Calculated properties

bcc Au, (111)-oriented surface, 9.4-Å-thick slab / PET-MAD-S 1.6 (machine-learned potential) / surface formation energy 1.0 J m⁻²; vs experimental value: Au (Fm-3m): mean surface energy = 1.39 J/m² (polycrystal)
ordered Hf0.5Zr0.5N (Pmmn, orthorhombic), (001)-oriented surface, 11.0-Å-thick slab / GGA-PBE / average distance from each atom to its closest neighbor 2.249 Å / distance between the top and bottom atomic planes of the slab 9.652 Å / shortest nearest-neighbor distance 2.210 Å
NiAs-type PtBi (P63/mmc), (10-10) surface, 15.1 Å film / GGA-PBEsol / surface formation energy 0.7 J m⁻²
Ga2AlP3 (I-4m2, tetragonal), (100)-oriented surface, 7.7-Å-thick slab / PBE+D3(BJ) (remark: doubtful: it includes the strain energy of another functional's geometry) / surface formation energy 1.1 J m⁻²
GaAlO3 (Cm), N substituting for O (next to 3 Ga), 8.33% N / GGA-PBE / lattice parameter a 12.27 Å / lattice constant b 3.021 Å / length of lattice vector c 5.788 Å / mean dopant–neighbour distance over the 3 closest atoms 1.924 Å / ΔV_atom/V_atom 1.226 %
cubic K2PtBr6 (Fm-3m), (111) surface, 5.8 Å film / PW91 (remark: doubtful: it includes the strain energy of another functional's geometry) / surface formation energy 0.0 J m⁻²
In2Al5PAs6 (Cm, monoclinic) / GGA-PBE / average distance between In and its 4 nearest neighbours 2.640 Å
SrCu2As2 (I4/mmm, tetragonal), Li incorporated on the Cu sublattice (Li_Cu), 1 out of 10 / r²SCAN / density of states N(E) averaged over approximately EF ± 0.4 eV 0.318 states/eV per atom